Calculated properties

When Co2NiSi6 (11-20) [P-3m1, No. 164] (slab thickness = 5.6 Å) is calculated with r2SCAN, the density of electronic states g(E) within roughly 0.2 eV on either side of the Fermi level is 0.488 states/eV per atom. We ran r2SCAN+rVV10 on SnGeSeTe [R3m, No. 160] and found that its calculated energy band gap is 0.3 eV. When Se3S [P3_1, No. 144] is calculated with HSE06@PBE, the calculated largest eigenvalue gap in the neighborhood of the Fermi level is 1.811 eV and the calculated HOMO-LUMO gap is 1.811 eV. We ran PBEsol on Au5Li2 (1 0 0) [C2/m, No. 12] (slab thickness = 4.7 Å) and found that its WF is 4.9 eV. When Co3Mo (1 1 1) [Pm-3m, No. 221] (slab thickness = 8.2 Å) is calculated with PBEsol, the mean nearest-neighbor separation is 2.414 Å, the height difference between the highest and lowest nuclei in the film is 6.093 Å and the separation of the closest pair of atoms is 2.388 Å. We ran r2SCAN+rVV10 on Zn2CdMgO4 (0 1 0) [Amm2, No. 38] (slab thickness = 12.0 Å) and found that its specific surface energy is 2.8 J m-2. We ran PBEsol on N-site O (ON) (site 2 of 6) in Nb2ZrHf3N6 [P3m1, No. 156] (1 out of 18) (remark: doubtful: it includes the strain energy of another functional's geometry) and found that its substitution energy E_sub is -1.0 eV. We ran HSE06 on Ti-site Cu (CuTi) in TiZr2HfO8 [Pm, No. 6] (1 out of 4) and found that its calculated largest eigenvalue gap in the neighborhood of the Fermi level is 2.499 eV, its calculated HOMO-LUMO gap is 0.294 eV, its net μ_spin per cell is 1 μ_B and its max. atomic spin moment ms is 0.815 μ_B. We ran LDA on ordered W0.5Mo0.5 [Cmmm, No. 65] and found that its density of electronic states g(E) within roughly 0.2 eV on either side of the Fermi level is 0.548 states/eV per atom and its average Fermi velocity is 7.727 10⁵ m/s. We ran MACE-MPA-0 (machine-learned potential) on the neutral Ga vacancy (VGa) (4-fold site) in inverse spinel Ga2MgO4 [Imma, No. 74] (relative to the pure elements, supercell of 28 atoms) and found that its formation energy is 9.3 eV. We ran rSCAN on Ge2SiC [P3m1, No. 156] and found that its density of electronic states g(E) within roughly 0.4 eV on either side of the Fermi level is 0.160 states/eV per atom. When the neutral S vacancy (VS) in ZnHgSSe [R3m, No. 160] (relative to the pure elements, supercell of 28 atoms) is calculated with rev-vdW-DF2 (remark: doubtful: it includes the strain energy of another functional's geometry), the formation energy is 1.0 eV. When Si-site B (BSi) (site 4 of 5) in SnSi5 [P-3m1, No. 164] (1 out of 30) is calculated with PBEsol, the density of electronic states g(E) within roughly 0.4 eV on either side of the Fermi level is 0.086 states/eV per atom. We ran PBEsol on the (010) surface of TiO2 [Pnma] (7.5 Å film) (remark: doubtful: it includes the strain energy of another functional's geometry) and found that its specific surface energy is 0.4 J m-2. In experiments on TiO2 (rutile, P42/mnm), the mean surface energy is 2.2 J/m² (surface enthalpy). When Zn-site In (InZn) in B3 ZnO (1 out of 16) is calculated with PET-OMat-S (machine-learned potential), the substitution energy E_sub is 0.8 eV. We ran PBEsol on WTaN2 (1 0 0) [Imm2, No. 44] (slab thickness = 5.8 Å) and found that its density of electronic states g(E) within roughly 0.2 eV on either side of the Fermi level is 0.607 states/eV per atom. When corundum-type In2O3 (0001) [R-3c, No. 167] (slab thickness = 9.7 Å) is calculated with PBEsol, the specific surface energy is 1.2 J m-2. When HfSi3O8 [Immm, No. 71] is calculated with MACE-MPA-0 (machine-learned potential) (remark: doubtful: the cell and its end members may not have kept one structure), the mixing energy relative to SiO2 and HfO2 in the P42/mnm structure is 128.6 meV atom⁻¹. When TiNb2Al9 [C2/m] is calculated with r2SCAN+rVV10, the calculated energy band gap is 0.0 eV. We ran PBEsol on Co3PtPd2O6 [C2/m, No. 12] and found that its separation of the closest pair of atoms is 1.881 Å. We ran PBEsol on Co4Rh (0 1 0) [Immm, No. 71] (slab thickness = 5.2 Å) and found that its specific surface energy is 2.9 J m-2. We ran SevenNet-l3i5 (machine-learned potential) on a neutral Ga-on-B antisite (site 3 of 4) in Ga3B4As7 [Cm] (42-atom cell, from the pure elements) and found that its formation energy is -0.5 eV. We ran rev-vdW-DF2 on VScAs2Br2 [Pm, No. 6] (remark: doubtful) and found that its conduction-band effective mass is 2.03 m_e. When PdRuGe2 (0 1 0) [Pmn2_1, No. 31] (slab thickness = 5.8 Å) is calculated with r2SCAN, the mean nearest-neighbor separation is 2.467 Å, the height difference between the highest and lowest nuclei in the film is 5.064 Å and the separation of the closest pair of atoms is 2.450 Å.